DFT results

r2SCAN+U run on Fe13O15 (P-1) finished: bulk modulus = 154 GPa
r2SCAN meta-GGA run on ZrRh5Ga4 (P4/mmm) finished: bulk modulus = 204 GPa
r2SCAN meta-GGA run on Zr3SbN (Cmcm) finished: bulk modulus = 150 GPa
r2SCAN meta-GGA run on Ir6MnRh (P4/mmm) finished: bulk modulus = 313 GPa